crystal & space group & case & theory & calculated VBM–CBM gap [eV] & lab value \\
\hline
ordered In$_{0.5}$Ga$_{0.5}$P$_{0.5}$Sb$_{0.5}$ & P3m1, No. 156 & (11-20)-oriented surface, 8.4 Å film & hybrid DFT (HSE06) & 1.72 & - \\
HfSnTeSSe$_{2}$ & - & two-dimensional (2D) nanosheet & DFT (r2SCAN) & 0.00 & - \\
Al3As2Sb & P3m1 & (11-20) surface, 4.1 Å film & HSE06@PBE & 2.40 & - \\
SnO$_{2}$ & P4$_{2}$/nmc, No. 137 & (100)-oriented surface, 10.8 Å film & hybrid DFT (HSE06) & 1.63 & bulk SnO2 (P42/mnm): band gap = 3.6 eV (0 K) \\
ordered In$_{0.6}$Ga$_{0.4}$P$_{0.8}$As$_{0.2}$ & R3m, No. 160 & - & DFT (PBEsol) & 0.00 & - \\
TaW3 & Cmmm & (010) surface, 6.8 Å film & rev-vdW-DF2 & 0.00 & - \\
In$_{2}$AlN$_{3}$ & Imm2, No. 44 & (010)-oriented surface, 20.3 Å film & HSE06@PBE & 1.55 & - \\
alpha-cristobalite SiO2 & P43212 & (001) surface, 5.3 Å film & GLLB-SC & 7.11 & bulk SiO2 (amorphous, fused silica): band gap = 9.0 eV (298 K) \\